DFT results

## indium zinc oxide (amorphous, 1 In per 3 Zn), Zn atom (bonded to 4 O; 3.48 Å from the defect) at an O vacancy (charge +2; the missing O was bonded to 1 In and 3 Zn; nearest metals Zn at 2.1 Å, Zn at 2.1 Å, In at 2.5 Å, Zn at 2.8 Å and In at 3.3 Å)
HSE06 on r²SCAN geometries results
remark: such values missed their lab check; a learned potential made the glass; the sign means little, as η is near 1
C_Q (e²qQ/h) of ⁶⁷Zn: -17.4 MHz

## monoclinic zirconium(IV) oxide (space group P2₁/c), Mo_Zr defect, charge 0, spin 1, about C1 symmetry, nucleus: Zr with 7 O at 2.06 to 2.26 Å, 3.45 Å from the atom with the most spin
PBEsol on HSE06 geometries results
remark: hardly checked against measurements for such a metal; the isotropic part is numerically unsure by about 3 MHz; the isotropic part lacks core polarization
⁹¹Zr isotropic hyperfine coupling constant: -5.67 MHz

## indium zinc oxide (amorphous, 5 In per 1 Zn), In atom (bonded to 6 O; 3.44 Å from the defect) at interstitial H (charge -1; as H on metal; nearest metals In at 1.9 Å, In at 2.0 Å, Zn at 2.7 Å, In at 3.2 Å and In at 3.4 Å)
LAK on r²SCAN geometries results
remark: such values missed their lab check, which had only other elements; a learned potential made the glass; usually not the lowest form at this charge
nuclear quadrupole interaction constant C_Q(¹¹⁵In): 163 MHz

## bare β-Ga2O3(010), reaction GaCl3(THF)* + 3 H* (on O) → Ga vacancy holding 3 H + GaCl3(THF)(g) at a top Ga atom (originally bonded to 3 O), 1.37 nm² cell
ωB97M-V//r²SCAN+rVV10 results
remark: not checked against measurements; a state may be metastable; the surface is metastable, as it has a lower form
ΔE_des of the etch product: 3.06 eV

## aqueous [Cr(C2H3O2)(OH)(H2O)4]⁺, octahedral, quartet, ligand bound by 1 carboxyl O; ligand, in any protonation state: acetate
B3LYP-D4/C-PCM with no outer waters results
O–H bond length for the most positively charged H: 0.972 Å
ZPE: 432.0 kJ/mol
coordination number of chromium: 6

## antiferrodistortive strontium titanium trioxide, F_O-Al_Ti associate, charge +1, spin 1/2, on the O site with 4 Sr and 2 Ti at a mean 2.49 Å, about C1 symmetry, nucleus: Ti with 6 O at 1.85 to 2.18 Å, 2.18 Å from the atom with the most spin
DD-PBE0 on HSE06 geometries results
remark: some of the distortion may be the host's own
⁴⁷Ti isotropic hyperfine coupling constant: 0.94 MHz
axial component of the ⁴⁷Ti hyperfine tensor, (A∥ − a_iso)/2: -0.26 MHz
quadrupole coupling constant eQV_zz/h for titanium-47: 21.0 MHz
net spin within the atom's Voronoi cell: -0.009 electrons

## SiC (space group P63mc), 6H polytype, in shear on (0001) along [1-100], other stresses relaxed
r2SCAN meta-GGA results
min. optical phonon freq. (Γ point, 24.5% shear strain, imaginary if < 0): 2.79 THz

## β-phase Si₃N₄ (0001) surface with areal densities of 6.0 NH₂/nm² and 6.0 NH/nm², gain peak (mostly the symmetric N-H stretch of hydrogen-bonded NH2 bonded to Ru and Si) in the infrared difference spectrum (after less before, reacting groups only, field normal to the surface, 20 cm-1 line width) of the step Ru(dmbd)(CO)3 → Ru(dmbd)(CO)2* + CO (dmbd = 2,3-dimethylbutadiene), 1.5 nm² cell
r²SCAN+rVV10 results
remark: such values missed their lab check in r2SCAN+rVV10; the product may have lower forms
vibrational frequency in the harmonic approximation: 3373 cm^-1